K₂HOBr(100) surface in P2₁/m, 19.0-Å-thick slab
functional: HSE06
ionization potential: 5.6 eV

Ba₂GeO₂Te₂(010) surface in P2₁/m, 12.8-Å-thick slab
functional: HSE06
CBM depth below vacuum: 3.3 eV

Sb₃AsSe₆ in P2₁/m
functional: r²SCAN+D3(BJ)
E_f: -0.2 eV atom⁻¹

MgI2 in P3m1, sheet, 2 layers
functional: r²SCAN+D3(BJ)+SOC
ionization potential: 6.4 eV

Ca3AuSn3Ge2 in P-62m, (10-10) surface, 13.0 Å film
functional: r2SCAN
density of states within about 0.2 eV of the Fermi energy: 0.312 states/eV per atom

Sn₂Zn₃CuPt in P6₃/mmc, Vac_Sn× defect, 42-atom supercell, elemental reference states
functional: LDA
remark: doubtful: it includes the strain energy of another functional's geometry
formation energy E_f: 2.2 eV

GaNb₄Sb₂(101) surface in I4/mcm, 6.7-Å-thick slab
functional: HISS
remark: doubtful: it includes the strain energy of another functional's geometry
surface energy: 2.0 J/m^2

SnNi₄U in F4̄3m, Ni_Sn× defect, supercell of 24 atoms
functional: PBEsol
average outward displacement of the defect's nearest neighbors: -0.063 Å
maximum atomic displacement in the host lattice: 0.228 Å

OsBa₂H₆(111) surface in Fm3̄m, 13.8-Å-thick slab
functional: N12-SX
theoretical smallest valence-to-conduction band gap at the same k-point: 1.914 eV

Os₄Si₃Ge in R3
functional: evGW0@PBEsol
absorption edge at α = 10 μm⁻¹: 1.352 eV
reflectivity R(λ = 589 nm): 46.70 %
n(589 nm): 5.014
extinction coefficient κ (λ = 589 nm): 1.209
n(193 nm): 3.312
extinction coefficient κ (λ = 193 nm): 2.145

In₅Ti₂(100) surface in P4/mbm, 5.0-Å-thick slab
functional: HSEsol
density of states within about 0.2 eV of the Fermi energy: 0.960 states/eV per atom

Zn₂SnCs₂Te₄(010) surface in C2/m, 9.0-Å-thick slab
functional: r2SCAN
surface energy: 0.2 J/m^2